Simulation summary

formula & case & functional & remark & result \\
\hline
silicon (100)-(2×1) with a single hydrogen on each dimer atom & etch step (*Ge)2(*SiH)SiF + HF(g) → (*Ge)2SiF2 + *SiH2 (HF breaking the Si-Si dimer bond; Ge in place of two of the site's Si neighbours), 1.18 nm² cell & transition-state theory on HSE06-D3(BJ)//r2SCAN+rVV10 & r2SCAN+rVV10 missed its lab check on barriers & log10 r (r in s⁻¹ per free site) from the gas phase at 1 Torr, 25 °C -17.1; log10 r (r in s⁻¹ per free site) from the gas phase at 1 Torr, 250 °C -8.4; log10 r (r in s⁻¹ per free site) from the gas phase at 1 Torr, 600 °C -3.7; log10 k_ads→TS (s⁻¹) at 25 °C, adsorbed state as reactant -12.4; log10 k_ads→TS (s⁻¹) at 250 °C, adsorbed state as reactant -1.7; log10 k_ads→TS (s⁻¹) at 600 °C, adsorbed state as reactant 3.9 \\
OH-terminated SiO2(101) (α-cristobalite, single silanols, 4.9 OH nm⁻²) & etch step (*O)SiF3 + CF4(g) → *OCF3 + SiF4(g) (CF4 breaking the last Si-O back bond; once the site has reacted with 2 HF), 1.63 nm² cell & transition-state theory on HSE06-D3(BJ)//r2SCAN+rVV10 & r2SCAN+rVV10 missed its lab check on barriers & log₁₀ of the barrier-crossing rate (s⁻¹ per free site) from the gas phase at 25 °C and 1 Torr -54.0; log₁₀ of the barrier-crossing rate (s⁻¹ per free site) from the gas phase at 250 °C and 1 Torr -30.8; log₁₀ of the barrier-crossing rate (s⁻¹ per free site) from the gas phase at 600 °C and 1 Torr -18.2; log10 of the elementary-step rate constant in s⁻¹ from the adsorbed state at T = 25 °C -45.5 \\